Relaxed structures from a DFT study of interstitial O near the interface of amorphous SiO2 on amorphous InGaZnO4

They can include metastable forms and reference structures, such as a clean host or a free molecule. Learned potentials proposed many of the starting structures, and made any amorphous part.

A periodic cell (Ga20In20O151Si35Zn20), relaxed in HSE06:
246
Lattice="11 0 0 0 11 0 0 0 26.3236" pbc="T T T"
O 6.866 4.548 0
O 4.729 10.313 0.042
Si 9.295 10.069 0.094
O 7.605 9.964 0.167
O 9.74 0.54 0.409
O 6.699 1.891 0.396
O 4.634 3.761 0.547
O 1.536 7.486 0.527
Zn 8.822 2.141 0.574
Zn 0.43 5.796 0.58
Ga 6.257 0.153 0.712
O 2.154 2.501 0.715
O 2.092 10.45 0.803
In 5.392 5.796 0.922
O 9.527 6.034 1.011
O 6.667 7.438 1.117
O 9.972 9.038 1.176
In 8.627 7.582 1.921
Ga 0.891 8.717 1.922
Zn 2.989 3.867 1.964
In 1.875 1.006 2.186
O 9.029 3.196 2.177
O 1.032 4.727 2.188
O 6.044 10.786 2.474
O 4.297 5.396 2.663
Zn 4.592 9.389 2.7
Ga 10.666 3.601 2.849
O 2.653 8.463 2.841
O 10.908 7.492 3.11
O 0.709 10.258 3.129
O 5.979 2.84 3.18
O 0.418 2.002 3.311
O 3.481 10.929 3.307
O 3.115 2.523 3.426
Zn 7.835 2.452 3.459
Zn 3.617 6.984 3.72
O 8.142 8.538 3.701
Ga 5.528 4.506 3.794
O 6.994 5.614 3.925
Zn 0.771 5.909 3.883
Zn 7.351 10.28 3.906
In 5.004 1.197 3.98
O 5.105 8.186 4.194
Ga 2.215 9.857 4.155
O 8.526 0.813 4.27
O 10.325 4.523 4.478
In 10.626 0.594 4.643
In 9.925 8.187 4.822
O 2.377 6.155 4.931
Zn 6.792 7.385 4.868
Ga 2.561 2.211 5.167
O 6.038 10.845 5.244
O 1.758 0.558 5.374
In 8.376 4.923 5.361
O 4.74 4.61 5.453
O 7.264 3.148 5.581
O 2.667 9.013 5.7
O 10.661 9.819 5.761
O 4.28 1.933 5.888
O 8.595 6.927 5.874
Zn 4.909 9.283 5.916
O 0.17 7.039 6.135
O 1.849 3.574 6.209
O 10.118 1.828 6.306
Zn 10.87 3.62 6.265
Ga 3.116 4.991 6.27
In 7.945 1.285 6.385
Ga 1.877 7.557 6.536
Ga 5.601 3.503 6.721
O 6.124 7.906 6.879
O 8.196 10.358 7.138
O 9.439 4.699 7.243
In 1.984 10.507 7.249
O 2.948 6.371 7.453
Ga 9.995 6.505 7.463
Ga 4.495 0.969 7.612
O 6.13 1.805 7.62
Zn 10.045 9.999 7.604
O 4.227 10.157 7.572
O 6.581 4.882 7.656
Ga 7.34 8.907 7.794
O 3.982 3.907 7.896
O 2.744 1.299 8.098
O 1.608 8.646 8.181
Zn 10.388 1.727 8.379
O 8.478 2.185 8.422
Zn 5.675 6.59 8.37
O 8.819 7.75 8.354
O 0.358 0.07 8.473
Ga 2.408 3.027 8.492
Ga 7.946 3.988 8.586
O 0.584 3.291 8.759
O 0.308 6.181 8.79
O 9.571 8.733 9.11
In 2.276 6.977 9.407
Ga 6.714 1.486 9.454
O 4.35 7.635 9.484
O 6.77 9.326 9.479
O 4.96 0.744 9.706
Ga 10.781 4.688 9.691
In 4.685 9.633 9.716
Zn 4.819 4.1 9.826
O 6.609 3.313 9.921
O 8.941 4.837 9.908
Zn 0.893 9.651 10.01
O 3.132 3.014 10.266
O 6.312 6.16 10.41
O 3.499 5.56 10.567
O 7.687 0.751 10.814
In 8.416 9.723 10.76
O 2.845 10.145 10.782
O 10.379 10.45 10.919
In 3.193 1.135 11.079
O 1.405 7.992 11.096
Ga 7.946 5.82 11.19
O 0.557 4.983 11.335
Ga 4.79 6.741 11.301
O 9.818 2.535 11.458
Zn 2.382 4.279 11.54
O 9.03 7.192 11.684
In 7.784 2.664 11.81
Ga 10.659 0.949 11.922
O 4.758 8.489 12.048
O 1.348 1.662 12.057
O 5.757 2.471 12.344
In 0.143 6.908 12.357
O 7.606 4.628 12.556
Zn 10.605 3.852 12.657
In 2.713 8.915 12.744
O 7.584 9.48 12.659
O 3.662 1.128 13.138
O 4.597 5.724 13.067
O 2.219 6.868 13.396
O 9.971 0.064 13.466
O 2.499 4.186 13.472
Zn 8.526 7.933 13.457
Ga 5.793 9.208 13.49
Zn 7.969 0.185 13.628
Si 5.186 1.537 13.564
O 5.998 0.126 13.68
O 10.278 5.495 13.679
O 10.408 8.395 13.69
O 1.393 10.115 13.78
In 6.002 4.245 13.892
Si 3.157 5.641 13.902
O 8.266 2.089 13.984
In 1.969 2.106 14.054
O 10.896 2.68 14.175
Si 10.86 9.869 14.173
O 6.754 7.843 14.409
O 4.133 9.23 14.508
O 5.205 2.558 14.787
Si 9.49 2.529 14.979
Si 9.782 5.44 15.214
O 9.104 4.009 15.534
O 6.366 5.38 15.49
O 3.454 5.651 15.489
O 8.7 6.637 15.454
Si 7.063 6.781 15.621
O 10.383 9.998 15.732
O 2.142 2.04 16.021
Si 4.099 9.707 16.073
O 9.731 1.524 16.216
O 0.068 5.654 16.151
O 5.412 10.617 16.297
O 2.788 10.536 16.495
O 7.921 10.748 16.543
Si 9.525 10.988 16.674
Si 3.631 5.133 17.018
O 6.689 7.441 17.044
O 4.428 3.751 17.073
O 4.251 8.471 17.088
Si 2.513 1.003 17.162
Si 6.535 0.197 17.277
O 6.347 1.798 17.421
O 2.137 4.981 17.643
Si 0.611 5.508 17.646
Si 4.994 2.539 17.949
Si 5.296 7.521 17.865
O 3.828 1.423 18.025
O 4.501 6.128 17.958
O 1.322 0.906 18.247
O 9.978 10.747 18.195
O 0.561 6.996 18.291
O 10.638 4.532 18.501
O 6.451 10.564 18.765
Si 10.965 0.695 19.059
O 10.124 2.057 19.283
O 5.751 8.093 19.32
O 5.366 3.106 19.426
O 2.587 8.109 19.612
Si 1.144 7.384 19.729
Si 10.37 3.564 19.762
Si 5.86 9.61 19.913
O 4.333 9.951 20.349
O 0.302 0.031 20.483
O 3.13 4.025 20.456
O 0.159 8.398 20.51
O 1.335 6.031 20.577
O 0.667 3.516 20.712
Si 4.709 3.847 20.678
O 9.121 4.085 20.674
O 5.282 5.35 20.889
Si 3.324 8.814 20.875
Si 1.779 4.585 21.106
Si 0.612 9.717 21.347
O 6.713 9.768 21.268
O 4.041 7.641 21.745
O 2.178 9.56 21.735
O 4.961 2.99 22.022
Si 5.013 6.399 22.083
Si 8.817 3.953 22.254
O 6.466 6.97 22.443
O 7.538 3.017 22.515
O 1.919 4.74 22.701
O 10.824 9.81 22.732
O 8.898 8.029 22.837
Si 6.748 10.355 22.79
O 6.076 0.822 22.89
Si 6.111 2.42 22.991
O 10.143 3.419 23.003
O 8.528 5.402 22.967
O 8.329 10.591 23.102
Si 7.857 6.866 23.206
O 4.37 5.563 23.343
Si 9.428 9.46 23.411
Si 2.922 5.058 23.905
O 6.088 9.364 23.857
O 5.785 2.894 24.508
Si 10.549 3.453 24.571
O 0.716 2.37 24.827
O 2.96 3.684 24.778
O 2.372 6.33 24.758
O 7.593 6.898 24.816
O 9.677 9.396 24.996
O 2.958 0.917 25.105
O 2.815 9.078 25.085
O 10.87 4.945 25.165
O 9.12 3.187 25.327
Si 2.229 2.365 25.42
In 6.202 8.432 25.631
In 8.69 5.27 25.659
Si 2.745 7.575 25.727
Si 3.133 10.478 25.888
Si 5.939 3.214 26.082
O 4.299 7.292 26.213

A periodic cell (Ga20In20O151Si35Zn20, charge -1, net moment 1 μB), relaxed in HSE06:
246
Lattice="11 0 0 0 11 0 0 0 26.3236" pbc="T T T"
O 4.767 10.34 0.027
Si 9.308 10.082 0.076
O 7.619 9.979 0.151
O 9.745 0.561 0.358
O 6.719 1.915 0.398
O 1.569 7.508 0.536
Zn 8.851 2.162 0.623
O 4.651 3.784 0.56
Zn 0.462 5.817 0.607
Ga 6.287 0.175 0.721
O 2.191 2.519 0.736
O 2.133 10.473 0.806
In 5.427 5.814 0.942
O 9.561 6.063 1.026
O 6.722 7.442 1.123
O 9.996 9.068 1.164
Ga 0.934 8.751 1.941
Zn 3.025 3.898 2
In 8.682 7.609 1.962
In 1.93 1.027 2.208
O 9.075 3.232 2.2
O 1.078 4.765 2.211
O 6.098 10.812 2.48
O 4.358 5.421 2.692
Zn 4.659 9.43 2.767
Ga 10.706 3.643 2.89
O 2.672 8.491 2.866
O 10.922 7.535 3.12
O 0.765 10.315 3.112
O 6.03 2.888 3.197
O 0.482 2.047 3.321
O 3.524 10.957 3.319
Zn 7.893 2.523 3.527
O 3.185 2.557 3.454
Zn 3.655 7.015 3.725
O 8.187 8.563 3.735
Ga 5.598 4.551 3.835
Zn 0.789 5.958 3.926
Zn 7.417 10.324 3.947
In 5.05 1.242 3.994
O 7.066 5.653 4.004
O 8.604 0.848 4.248
O 5.149 8.191 4.201
Ga 2.244 9.892 4.184
O 10.353 4.586 4.498
In 10.692 0.636 4.656
O 2.427 6.184 4.94
Zn 6.837 7.434 4.917
In 9.96 8.23 4.868
Ga 2.637 2.264 5.201
O 6.042 10.858 5.218
O 1.851 0.609 5.395
O 4.817 4.637 5.496
In 8.402 4.971 5.498
O 7.348 3.142 5.574
O 2.752 9.031 5.708
O 10.903 9.821 5.698
O 4.349 1.976 5.944
Zn 4.968 9.313 5.942
O 8.637 6.997 5.976
O 0.2 7.043 6.15
O 1.934 3.628 6.231
O 10.226 1.922 6.27
Zn 10.954 3.738 6.293
Ga 3.198 5.038 6.298
In 8.044 1.298 6.4
Ga 1.908 7.577 6.507
Ga 5.657 3.469 6.756
O 8.397 10.306 6.78
O 6.231 8.006 6.883
O 9.53 4.766 7.306
In 2.08 10.542 7.251
O 2.942 6.4 7.47
Zn 10.168 9.875 7.546
O 6.243 1.751 7.643
O 6.718 4.816 7.639
Ga 9.987 6.672 7.555
O 4.25 10.2 7.586
Ga 4.578 1.004 7.7
Ga 7.546 8.98 7.716
O 4.094 3.944 7.952
O 2.818 1.345 8.214
O 1.615 8.671 8.168
Zn 10.542 1.742 8.292
O 9.231 8.271 8.335
O 0.406 0.042 8.417
O 8.617 2.048 8.427
Zn 5.896 6.591 8.388
Ga 2.514 3.114 8.542
Ga 8.017 3.844 8.605
O 0.678 3.337 8.749
O 0.274 6.256 8.872
O 6.98 9.951 9.238
In 2.258 7.047 9.399
Ga 6.906 1.173 9.543
O 4.517 7.633 9.464
O 7.454 7.25 9.569
Ga 10.79 4.694 9.686
In 4.787 9.623 9.678
O 5.027 0.725 9.762
O 6.756 3.095 9.878
Zn 5.021 3.989 9.947
O 8.944 4.771 9.923
Zn 0.957 9.692 9.992
O 3.239 3.089 10.327
O 3.244 5.742 10.638
O 6.019 5.688 10.561
In 8.457 9.106 10.629
O 10.205 10.24 10.645
O 2.885 10.107 10.702
In 3.17 1.123 10.953
O 7.842 0.787 11.093
Ga 7.884 5.86 11.053
O 1.359 8.065 11.137
O 0.549 4.959 11.33
Ga 4.664 6.695 11.33
O 9.878 2.566 11.36
Ga 10.427 0.825 11.608
Zn 2.411 4.308 11.593
O 9.065 7.189 11.658
In 7.832 2.816 11.78
O 1.224 1.334 11.851
O 4.708 8.446 12.042
O 5.721 2.55 12.297
In 0.185 6.843 12.369
O 7.6 4.748 12.549
O 7.466 9.282 12.478
Zn 10.772 3.749 12.664
In 2.675 8.929 12.715
Zn 7.858 0.194 13.031
O 3.622 1.129 13.018
O 4.496 5.716 13.096
O 9.883 10.972 13.231
O 5.939 0.102 13.516
Si 5.149 1.545 13.476
O 2.348 4.24 13.489
O 2.159 6.936 13.455
Zn 8.502 7.901 13.484
Ga 5.755 9.186 13.454
O 10.31 5.425 13.655
O 10.406 8.369 13.656
In 5.936 4.24 13.826
O 1.323 10.211 13.811
In 1.727 1.48 13.93
O 8.224 2.038 13.856
Si 3.048 5.642 13.924
O 10.861 2.518 14.142
Si 10.749 9.879 14.079
O 6.728 7.909 14.489
O 4.067 9.249 14.473
O 5.214 2.507 14.742
Si 9.408 2.452 14.881
Si 9.75 5.371 15.157
O 9.058 3.945 15.436
O 6.298 5.377 15.434
O 8.665 6.584 15.358
O 3.37 5.691 15.514
Si 7.032 6.75 15.608
O 10.25 10.029 15.62
O 2.147 1.838 15.846
Si 4.075 9.662 16.053
O 9.585 1.505 16.178
O 10.984 5.588 16.165
O 5.34 10.641 16.251
O 2.743 10.401 16.576
O 7.839 10.672 16.621
Si 9.421 10.971 16.632
O 4.37 3.741 17.03
Si 3.574 5.126 17.01
O 4.327 8.407 17.019
Si 2.479 0.931 17.099
O 6.73 7.309 17.096
Si 6.451 0.189 17.265
O 6.298 1.794 17.402
Si 0.552 5.447 17.645
O 2.086 4.944 17.657
Si 4.934 2.528 17.903
Si 5.311 7.454 17.863
O 3.773 1.408 17.964
O 4.457 6.095 17.976
O 9.976 10.714 18.123
O 1.276 0.951 18.178
O 0.487 6.936 18.294
O 10.605 4.463 18.519
O 6.313 10.574 18.76
Si 10.945 0.658 19.002
O 10.088 1.995 19.309
O 5.723 8.071 19.315
O 5.291 3.084 19.392
O 2.523 8.045 19.606
Si 1.075 7.327 19.727
Si 10.351 3.501 19.784
Si 5.786 9.592 19.905
O 4.254 9.899 20.345
O 0.331 10.962 20.4
O 3.107 4.024 20.496
O 0.093 8.346 20.506
O 1.262 5.984 20.592
O 0.652 3.459 20.734
Si 4.689 3.825 20.668
O 9.109 4.031 20.699
O 5.291 5.318 20.873
Si 3.267 8.745 20.866
Si 1.741 4.554 21.134
Si 0.572 9.672 21.315
O 6.643 9.772 21.258
O 4.014 7.585 21.724
O 2.122 9.472 21.743
O 4.971 2.966 22.006
Si 5.008 6.364 22.068
Si 8.812 3.928 22.283
O 6.453 6.947 22.438
O 7.541 2.984 22.555
O 1.887 4.737 22.727
O 10.77 9.834 22.684
O 8.879 8.019 22.823
Si 6.704 10.338 22.788
O 6.039 0.807 22.921
Si 6.098 2.406 23.008
O 10.144 3.417 23.037
O 8.518 5.391 22.96
O 8.286 10.575 23.085
Si 7.846 6.851 23.204
O 4.364 5.529 23.323
Si 9.396 9.457 23.393
O 6.065 9.329 23.849
Si 2.915 5.063 23.912
O 5.766 2.898 24.517
Si 10.562 3.471 24.603
O 2.965 3.699 24.794
O 2.399 6.354 24.757
O 7.597 6.896 24.813
O 0.729 2.387 24.86
O 9.673 9.397 24.974
O 2.977 0.936 25.107
O 2.849 9.094 25.089
O 10.893 4.966 25.18
Si 2.246 2.378 25.444
O 9.139 3.215 25.367
In 8.71 5.296 25.691
Si 2.775 7.594 25.736
In 6.223 8.445 25.651
Si 3.168 10.497 25.892
Si 5.948 3.23 26.089
O 4.328 7.303 26.223
O 6.877 4.565 26.313

A periodic cell (Ga20In20O151Si35Zn20, charge -1, net moment 1 μB), relaxed in HSE06:
246
Lattice="11 0 0 0 11 0 0 0 26.3236" pbc="T T T"
O 4.792 10.358 0.001
O 7.634 9.997 0.148
Si 9.323 10.094 0.063
O 9.765 0.574 0.329
O 6.73 1.928 0.406
O 1.59 7.528 0.538
Zn 8.867 2.169 0.606
O 4.659 3.801 0.564
Zn 0.48 5.836 0.599
Ga 6.298 0.187 0.727
O 2.195 2.528 0.725
O 2.175 10.485 0.807
In 5.444 5.832 0.955
O 9.58 6.079 1.018
O 6.745 7.454 1.117
O 10.013 9.084 1.151
Ga 0.959 8.768 1.946
Zn 3.041 3.912 1.991
In 8.704 7.626 1.956
In 1.955 1.041 2.204
O 9.098 3.247 2.174
O 1.102 4.784 2.2
O 6.088 10.819 2.482
O 4.373 5.443 2.699
Zn 4.638 9.451 2.78
Ga 10.726 3.662 2.87
O 2.684 8.512 2.889
O 10.94 7.55 3.11
O 0.782 10.345 3.091
O 6.041 2.905 3.199
O 0.508 2.074 3.324
O 3.207 2.562 3.433
O 3.526 10.974 3.358
Zn 7.904 2.55 3.498
Zn 3.684 7.036 3.744
O 8.201 8.584 3.724
Ga 5.61 4.566 3.847
Zn 0.82 5.976 3.922
Zn 7.429 10.344 3.929
In 5.053 1.27 4.015
O 7.076 5.675 3.985
O 8.61 0.877 4.208
O 5.17 8.229 4.222
Ga 2.227 9.921 4.215
O 10.346 4.622 4.459
In 10.687 0.658 4.637
Zn 6.857 7.453 4.907
In 9.969 8.233 4.859
O 2.447 6.221 4.95
Ga 2.615 2.28 5.173
O 6.094 10.916 5.237
O 1.837 0.625 5.421
O 4.829 4.66 5.498
In 8.42 4.984 5.471
O 7.348 3.182 5.587
O 10.941 9.828 5.638
O 2.775 9.063 5.731
Zn 5.016 9.355 5.949
O 4.303 1.954 5.957
O 8.642 7 5.96
O 1.874 3.669 6.104
O 0.217 7.052 6.138
O 10.207 1.945 6.245
Zn 10.939 3.758 6.239
Ga 3.184 5.025 6.322
In 8.005 1.309 6.366
Ga 1.929 7.589 6.489
O 8.435 10.333 6.727
Ga 5.631 3.529 6.807
O 6.278 8.055 6.895
O 9.537 4.773 7.304
In 2.125 10.56 7.275
O 2.934 6.424 7.475
Ga 10.017 6.689 7.547
Zn 10.223 9.917 7.484
O 4.288 10.223 7.606
Ga 4.6 1.035 7.722
O 6.233 1.827 7.651
O 6.708 4.834 7.722
Ga 7.638 8.991 7.701
O 3.981 3.968 7.829
Zn 10.572 1.767 8.237
O 1.638 8.688 8.186
O 9.341 8.329 8.254
O 0.436 0.071 8.407
O 2.861 1.341 8.363
O 8.635 2.02 8.417
Zn 6.002 6.654 8.391
Ga 2.564 3.142 8.626
Ga 8.023 3.816 8.6
O 0.724 3.335 8.791
O 0.275 6.256 8.887
O 7.047 10.038 9.19
In 2.269 7.047 9.397
O 4.583 7.574 9.51
Ga 7.005 1.091 9.551
Ga 10.796 4.69 9.694
O 7.361 7.353 9.69
In 4.853 9.591 9.662
O 5.094 0.704 9.819
O 6.861 3.009 9.933
O 8.938 4.753 9.937
Zn 0.93 9.645 9.965
O 3.291 3.082 10.412
Zn 5.167 3.635 10.571
In 8.46 9.013 10.57
O 10.184 10.193 10.623
O 3.202 5.801 10.719
O 2.927 10.024 10.672
In 3.099 1.046 10.856
O 6.03 5.422 10.948
Ga 7.893 6.019 10.863
O 7.958 0.805 11.139
O 1.342 8.058 11.156
O 0.548 4.961 11.341
Ga 4.689 6.664 11.337
O 9.952 2.594 11.402
Ga 10.365 0.787 11.568
Zn 2.409 4.335 11.613
O 9.117 7.166 11.68
O 1.195 1.228 11.815
In 7.936 2.836 11.793
O 4.71 8.384 12.084
O 5.726 2.621 12.311
In 0.173 6.831 12.383
O 7.484 4.847 12.519
O 7.455 9.266 12.456
Zn 10.899 3.741 12.73
In 2.675 8.888 12.695
O 3.611 1.144 12.933
Zn 7.866 0.166 13.024
O 4.418 5.654 13.174
O 9.878 10.956 13.241
Si 5.119 1.528 13.434
Ga 5.764 9.164 13.447
O 5.934 0.11 13.46
O 2.229 4.245 13.514
O 2.106 6.937 13.515
Zn 8.495 7.904 13.463
O 10.238 5.399 13.655
O 10.388 8.346 13.69
O 8.222 2.083 13.843
O 1.319 10.169 13.819
In 1.708 1.383 13.891
In 5.814 4.234 13.942
Si 2.965 5.626 13.975
Si 10.739 9.858 14.091
O 10.873 2.479 14.177
O 6.758 7.895 14.505
O 4.077 9.254 14.464
O 5.168 2.449 14.731
Si 9.411 2.448 14.892
Si 9.758 5.36 15.187
O 8.693 6.575 15.437
O 9.065 3.934 15.466
O 6.339 5.372 15.474
O 3.317 5.659 15.559
Si 7.065 6.756 15.643
O 10.255 10.027 15.634
O 2.196 1.797 15.784
Si 4.076 9.649 16.048
O 9.54 1.49 16.182
O 0.033 5.549 16.151
O 5.337 10.633 16.245
O 2.742 10.375 16.584
O 7.829 10.643 16.63
Si 9.409 10.956 16.642
O 4.381 3.735 17.035
O 4.33 8.385 17.003
Si 2.48 0.918 17.069
Si 3.559 5.108 17.053
O 6.731 7.31 17.124
Si 6.443 0.177 17.266
O 6.29 1.784 17.399
O 2.083 4.908 17.716
Si 0.555 5.43 17.655
Si 4.927 2.512 17.913
Si 5.304 7.449 17.875
O 3.758 1.401 17.955
O 4.451 6.088 17.995
O 1.25 0.97 18.115
O 9.964 10.711 18.134
O 0.49 6.929 18.279
O 10.581 4.464 18.516
O 6.294 10.573 18.762
Si 10.952 0.663 18.987
O 10.093 1.993 19.312
O 5.705 8.075 19.325
O 5.277 3.063 19.402
O 2.52 8.048 19.595
Si 1.07 7.332 19.714
Si 10.344 3.501 19.786
Si 5.772 9.596 19.914
O 4.241 9.903 20.353
O 0.381 10.968 20.371
O 3.107 4.035 20.506
O 0.084 8.357 20.48
O 1.254 5.995 20.587
O 0.652 3.473 20.728
Si 4.687 3.82 20.678
O 9.099 4.025 20.696
O 5.303 5.309 20.87
Si 3.261 8.737 20.865
Si 1.738 4.568 21.136
Si 0.573 9.676 21.298
O 6.636 9.784 21.258
O 4.014 7.574 21.71
O 2.113 9.447 21.748
O 4.968 2.966 22.017
Si 5.015 6.361 22.061
Si 8.809 3.933 22.282
O 6.457 6.954 22.426
O 7.539 2.988 22.559
O 1.884 4.758 22.727
O 10.756 9.856 22.653
O 8.88 8.028 22.811
Si 6.7 10.345 22.791
O 6.034 0.812 22.932
O 8.518 5.4 22.945
Si 6.098 2.411 23.02
O 10.148 3.429 23.027
O 8.282 10.585 23.082
Si 7.848 6.859 23.196
O 4.369 5.529 23.316
Si 9.395 9.467 23.381
O 6.07 9.324 23.843
Si 2.92 5.074 23.911
O 5.773 2.908 24.527
Si 10.569 3.485 24.594
O 0.734 2.399 24.846
O 2.971 3.708 24.786
O 2.415 6.367 24.759
O 7.604 6.902 24.805
O 9.68 9.404 24.959
O 2.984 0.947 25.094
O 2.868 9.107 25.081
O 10.903 4.979 25.172
Si 2.25 2.387 25.435
O 9.143 3.231 25.354
In 8.718 5.308 25.693
Si 2.793 7.609 25.736
In 6.235 8.459 25.653
Si 3.191 10.511 25.88
Si 5.957 3.243 26.099
O 4.345 7.317 26.225
O 6.887 4.578 26.32

A periodic cell (Ga20In20O151Si35Zn20, charge -2), relaxed in HSE06:
246
Lattice="11 0 0 0 11 0 0 0 26.3236" pbc="T T T"
O 7.623 9.99 0.14
Si 9.311 10.078 0.066
O 9.756 0.561 0.308
O 6.727 1.92 0.39
O 4.653 3.795 0.547
O 1.572 7.531 0.535
Zn 8.864 2.155 0.617
Zn 0.47 5.828 0.613
Ga 6.29 0.183 0.725
O 2.192 2.535 0.718
O 2.205 10.513 0.799
In 5.428 5.822 0.95
O 9.57 6.075 1.017
O 6.74 7.435 1.101
O 9.989 9.071 1.159
Zn 3.008 3.917 2.006
In 8.688 7.605 1.978
Ga 0.929 8.736 1.978
In 1.949 1.041 2.205
O 9.066 3.24 2.173
O 1.075 4.777 2.203
O 6.071 10.798 2.471
O 4.349 5.429 2.684
Zn 4.635 9.441 2.822
Ga 10.694 3.656 2.876
O 2.657 8.499 2.893
O 10.898 7.535 3.12
O 0.77 10.334 3.077
O 6.008 2.888 3.169
O 0.471 2.056 3.296
O 3.172 2.548 3.422
O 3.514 10.963 3.362
Zn 7.884 2.551 3.525
Zn 3.66 7.021 3.745
O 8.166 8.562 3.73
Ga 5.592 4.547 3.836
Zn 7.41 10.326 3.934
In 5.039 1.261 4.025
O 7.048 5.664 3.994
Zn 0.767 5.963 3.968
O 8.595 0.848 4.191
O 5.146 8.199 4.236
Ga 2.207 9.919 4.219
O 10.308 4.61 4.457
In 10.665 0.648 4.63
O 2.422 6.207 4.938
In 9.924 8.23 4.879
Zn 6.822 7.428 4.962
Ga 2.595 2.271 5.173
O 6.063 10.883 5.224
O 1.811 0.614 5.407
O 7.356 3.134 5.512
O 4.796 4.633 5.478
In 8.362 4.966 5.52
O 10.918 9.82 5.633
O 2.756 9.055 5.728
O 4.275 1.94 5.945
O 8.613 6.986 5.966
Zn 5.004 9.328 5.985
O 1.847 3.664 6.082
O 0.189 7.036 6.122
O 10.191 1.93 6.237
Zn 10.916 3.748 6.238
Ga 3.156 5.021 6.315
In 7.993 1.286 6.371
Ga 1.893 7.592 6.487
O 8.405 10.303 6.729
Ga 5.593 3.511 6.798
O 6.251 8.025 6.933
O 9.543 4.762 7.296
In 2.112 10.564 7.275
O 2.872 6.407 7.469
Zn 10.2 9.905 7.494
O 6.212 1.838 7.604
O 6.739 4.798 7.635
Ga 9.995 6.674 7.551
O 4.264 10.227 7.607
Ga 7.606 8.968 7.733
Ga 4.593 1.032 7.753
O 3.957 3.968 7.814
Zn 10.559 1.77 8.24
O 9.319 8.312 8.249
O 1.584 8.695 8.159
O 2.841 1.351 8.346
O 0.418 0.073 8.399
O 8.621 1.99 8.408
Ga 2.538 3.148 8.626
Ga 7.992 3.789 8.611
Zn 5.986 6.564 8.568
O 0.698 3.344 8.778
O 0.242 6.256 8.892
O 7.037 10.042 9.213
In 2.218 7.074 9.386
O 4.484 7.619 9.47
Ga 7.015 1.067 9.588
Ga 10.748 4.689 9.698
In 4.843 9.598 9.679
O 5.083 0.712 9.795
O 7.361 7.36 9.778
O 6.846 2.973 9.907
O 8.894 4.763 9.917
Zn 0.917 9.684 9.976
O 3.268 3.093 10.398
Zn 5.161 3.666 10.546
O 5.88 5.479 10.579
In 8.472 8.957 10.602
O 10.155 10.195 10.607
O 2.909 10.051 10.67
O 3.089 5.86 10.751
In 3.094 1.069 10.877
Ga 7.786 5.933 10.982
O 7.977 0.823 11.17
O 1.302 8.098 11.158
O 0.514 4.953 11.337
Ga 4.645 6.664 11.27
O 9.953 2.593 11.37
Ga 10.332 0.786 11.56
Zn 2.376 4.334 11.601
O 9.099 7.127 11.718
O 1.177 1.214 11.811
In 7.936 2.872 11.796
O 4.717 8.405 12.042
O 5.708 2.594 12.235
In 0.17 6.83 12.375
O 7.569 4.79 12.535
O 7.47 9.281 12.484
Zn 10.841 3.745 12.712
In 2.674 8.887 12.676
Zn 7.86 0.181 13.048
O 3.6 1.177 12.951
O 4.473 5.684 13.115
O 9.892 10.954 13.242
Si 5.125 1.569 13.412
Ga 5.768 9.174 13.422
O 5.914 0.129 13.451
O 2.291 4.248 13.502
O 2.14 6.94 13.488
Zn 8.501 7.887 13.476
O 10.322 5.404 13.687
O 10.4 8.347 13.702
In 5.955 4.29 13.843
O 1.334 10.172 13.827
In 1.697 1.395 13.883
O 8.234 2.052 13.866
Si 3.024 5.635 13.931
Si 10.753 9.859 14.088
O 10.876 2.493 14.174
O 6.746 7.91 14.513
O 4.085 9.251 14.454
O 5.234 2.528 14.678
Si 9.417 2.448 14.897
Si 9.764 5.362 15.181
O 8.684 6.571 15.406
O 9.073 3.937 15.469
O 6.305 5.391 15.479
O 3.354 5.684 15.526
Si 7.056 6.76 15.634
O 10.274 10.036 15.637
O 2.183 1.786 15.79
Si 4.091 9.648 16.031
O 9.571 1.503 16.201
O 0.01 5.573 16.177
O 5.346 10.643 16.234
O 2.759 10.367 16.586
O 7.844 10.657 16.624
Si 9.426 10.964 16.639
O 4.377 3.735 17.023
Si 3.583 5.123 17.013
O 4.355 8.394 16.998
Si 2.488 0.908 17.066
O 6.759 7.317 17.128
Si 6.454 0.184 17.251
O 6.298 1.79 17.391
O 2.105 4.938 17.687
Si 0.572 5.444 17.655
O 3.769 1.401 17.948
Si 4.931 2.518 17.894
Si 5.326 7.451 17.863
O 4.472 6.09 17.979
O 1.273 0.945 18.136
O 9.97 10.709 18.138
O 0.5 6.939 18.292
O 10.618 4.467 18.531
O 6.305 10.575 18.748
Si 10.961 0.654 18.989
O 10.113 1.992 19.311
O 5.713 8.075 19.322
O 5.285 3.069 19.388
O 2.533 8.06 19.599
Si 1.088 7.335 19.721
Si 10.361 3.499 19.788
Si 5.788 9.598 19.901
O 4.261 9.911 20.356
O 0.37 10.963 20.385
O 3.109 4.014 20.504
O 0.103 8.35 20.502
O 1.282 5.992 20.584
O 0.656 3.47 20.747
Si 4.692 3.815 20.666
O 9.107 4.018 20.691
O 5.292 5.309 20.866
Si 3.277 8.749 20.866
Si 1.749 4.564 21.138
O 6.658 9.786 21.243
Si 0.585 9.676 21.31
O 4.021 7.582 21.712
O 2.131 9.465 21.749
O 4.98 2.958 22.003
Si 5.018 6.362 22.057
Si 8.815 3.93 22.276
O 6.465 6.948 22.409
O 7.546 2.982 22.551
O 1.893 4.766 22.726
O 10.774 9.843 22.672
O 8.886 8.023 22.802
Si 6.717 10.337 22.78
O 6.048 0.803 22.923
O 8.521 5.398 22.93
Si 6.105 2.403 23.011
O 10.148 3.427 23.029
O 8.299 10.581 23.073
Si 7.851 6.856 23.189
O 4.374 5.538 23.318
Si 9.403 9.456 23.384
O 6.091 9.307 23.824
Si 2.922 5.086 23.914
O 5.774 2.903 24.514
Si 10.568 3.485 24.598
O 0.739 2.403 24.838
O 2.972 3.72 24.783
O 2.411 6.381 24.752
O 7.602 6.896 24.794
O 9.673 9.382 24.963
O 2.992 0.962 25.073
O 2.857 9.115 25.077
O 10.899 4.981 25.17
Si 2.254 2.395 25.432
O 9.146 3.224 25.36
In 8.711 5.303 25.697
Si 2.78 7.621 25.739
In 6.226 8.459 25.651
Si 3.2 10.525 25.864
Si 5.954 3.236 26.09
O 4.331 7.323 26.226
O 6.88 4.573 26.306
O 4.808 10.361 26.272
